| compound | case | method | remark | intrinsic coercive field for forward switching, from the steepest slope of the energy path [MV/cm] | backward-switching intrinsic Ec, from the steepest gradient of the energy–polarization path [MV/cm] |
|---|---|---|---|---|---|
| polar Pca2₁ HfO2 containing Mg on 3.12% of cation sites together with compensating O-site vacancies on 1.56% of O sites | biaxially strained (-2%) (111) film, single Hf31MgO63 SQS, coherent polarization reversal through the tetragonal structure | PBEsol | the same calculation in r2SCAN+rVV10 missed its lab check; real films switch at far lower fields | 13.9 | 10.9 |